| Crystal | System | Functional | Remark | Result |
|---|---|---|---|---|
| solid Fe(hfac)2(thf)2 | molecular crystal, space group Pna21, 8 formula units per primitive cell | r2SCAN+rVV10//rev-vdW-DF2 | the same calculation in rev-vdW-DF2 missed its lab check on differences between like compounds | energy of sublimation in the static-lattice approximation 166.8 kJ/mol; enthalpy of sublimation at 298 K, estimated as the static sublimation energy minus 2RT 161.8 kJ/mol |
| solid Pb(C13H22NS2)2 (C13H22NS2 has SMILES S=C([S-])N(C1CCCCC1)C1CCCCC1) | molecular crystal, space group P21/c, 4 formula units per primitive cell | rev-vdW-DF2 | this method missed its lab check on differences between like compounds; this functional's sublimation energies depend on the pseudopotentials | energy of sublimation in the static-lattice approximation 219.0 kJ/mol; enthalpy of sublimation at 298 K, estimated as the static sublimation energy minus 2RT 214.1 kJ/mol; cohesive energy of the crystal relative to unrelaxed molecules 231.1 kJ/mol; energy change upon gas-phase geometry optimization of a molecule extracted from the crystal -12.1 kJ/mol |
| solid Ta(C5H7N2)5 (C5H7N2 has SMILES Cc1cc(C)[n-]n1) | molecular crystal, space group P21/c, 4 formula units per primitive cell | rev-vdW-DF2 | this method missed its lab check on differences between like compounds; this functional's sublimation energies depend on the pseudopotentials | energy of sublimation in the static-lattice approximation 163.1 kJ/mol; enthalpy of sublimation at 298 K, estimated as the static sublimation energy minus 2RT 158.1 kJ/mol; cohesive energy of the crystal relative to unrelaxed molecules 177.2 kJ/mol; energy change upon gas-phase geometry optimization of a molecule extracted from the crystal -14.2 kJ/mol |
| solid Ga(C8H13O3)3 (C8H13O3 has SMILES CC([O-])=CC(=O)OC(C)(C)C) | molecular crystal, space group P21/c, 4 formula units per primitive cell, hypothetical packing copied from the Al analogue | r2SCAN-D4//rev-vdW-DF2 | the same calculation in rev-vdW-DF2 missed its lab check on differences between like compounds | energy of sublimation in the static-lattice approximation 144.6 kJ/mol; enthalpy of sublimation at 298 K, estimated as the static sublimation energy minus 2RT 139.7 kJ/mol; static sublimation energy (D4 dispersion term only) 105.1 kJ/mol |
| solid Yb(C12H26N5)(C5H5)2 (C12H26N5 has SMILES CC(C)N=C(N=C(N(C)C)N(C)C)[N-]C(C)C) | molecular crystal, space group P-1, 2 formula units per primitive cell | rev-vdW-DF2 | this method missed its lab check on differences between like compounds; this functional's sublimation energies depend on the pseudopotentials | energy of sublimation in the static-lattice approximation 149.0 kJ/mol; enthalpy of sublimation at 298 K, estimated as the static sublimation energy minus 2RT 144.0 kJ/mol; cohesive energy of the crystal relative to unrelaxed molecules 163.3 kJ/mol; energy change upon gas-phase geometry optimization of a molecule extracted from the crystal -14.3 kJ/mol |
| solid Y(C13H28N3)(C5H5)2 (C13H28N3 has SMILES CC(C)N=C([N-]C(C)C)N(C(C)C)C(C)C) | molecular crystal, space group P21/c, 4 formula units per primitive cell | rev-vdW-DF2 | this method missed its lab check on differences between like compounds; this functional's sublimation energies depend on the pseudopotentials | energy of sublimation in the static-lattice approximation 143.1 kJ/mol; enthalpy of sublimation at 298 K, estimated as the static sublimation energy minus 2RT 138.2 kJ/mol; cohesive energy of the crystal relative to unrelaxed molecules 148.5 kJ/mol; energy change upon gas-phase geometry optimization of a molecule extracted from the crystal -5.4 kJ/mol |
| solid Lu(C10H10F7O2)3(phen) (C10H10F7O2 has SMILES CC(C)(C)C(=O)C=C([O-])C(F)(F)C(F)(F)C(F)(F)F) | molecular crystal, space group P21/c, 4 formula units per primitive cell, hypothetical packing copied from the Dy analogue | PBE0-D4//rev-vdW-DF2 | the same calculation in rev-vdW-DF2 missed its lab check on differences between like compounds | energy of sublimation in the static-lattice approximation 161.4 kJ/mol; enthalpy of sublimation at 298 K, estimated as the static sublimation energy minus 2RT 156.5 kJ/mol; static sublimation energy (D4 dispersion term only) 191.3 kJ/mol |
| solid Ta(C8H16N2)(C5Me5)(NHtBu) (C8H16N2 has SMILES C=C([N-]C(C)C)[N-]C(C)C) | molecular crystal, space group P21/c, 4 formula units per primitive cell | PBE0-D4//rev-vdW-DF2 | the same calculation in rev-vdW-DF2 missed its lab check on differences between like compounds | energy of sublimation in the static-lattice approximation 107.8 kJ/mol; enthalpy of sublimation at 298 K, estimated as the static sublimation energy minus 2RT 102.9 kJ/mol; static sublimation energy (D4 dispersion term only) 125.5 kJ/mol |
| solid Zr(C15H28N3)2(NMe2)2 (C15H28N3 has SMILES CN(C)C(=NC1CCCCC1)[N-]C1CCCCC1) | molecular crystal, space group P21/c, 4 formula units per primitive cell | r2SCAN-D4//rev-vdW-DF2 | the same calculation in rev-vdW-DF2 missed its lab check on differences between like compounds | energy of sublimation in the static-lattice approximation 164.3 kJ/mol; enthalpy of sublimation at 298 K, estimated as the static sublimation energy minus 2RT 159.3 kJ/mol; static sublimation energy (D4 dispersion term only) 119.8 kJ/mol |
| solid Cr(C9H10O)(CO)3 (C9H10O has SMILES CC1COc2ccccc21) | molecular crystal, space group C2/c, 8 formula units per primitive cell | r2SCAN-D4//rev-vdW-DF2 | the same calculation in rev-vdW-DF2 missed its lab check on differences between like compounds | energy of sublimation in the static-lattice approximation 107.8 kJ/mol; enthalpy of sublimation at 298 K, estimated as the static sublimation energy minus 2RT 102.9 kJ/mol; static sublimation energy (D4 dispersion term only) 57.5 kJ/mol |
| sublimation Ti2(hmds)2(C3H9NSi)2(NMe2)2(s) → Ti2(hmds)2(C3H9NSi)2(NMe2)2(g) (C3H9NSi has SMILES C[Si](C)(C)[N-2]) | molecular crystal, space group C2/c, 2 formula units per primitive cell | r2SCAN+rVV10//rev-vdW-DF2 | the same calculation in rev-vdW-DF2 missed its lab check on differences between like compounds | energy of sublimation in the static-lattice approximation 180.8 kJ/mol; enthalpy of sublimation at 298 K, estimated as the static sublimation energy minus 2RT 175.9 kJ/mol |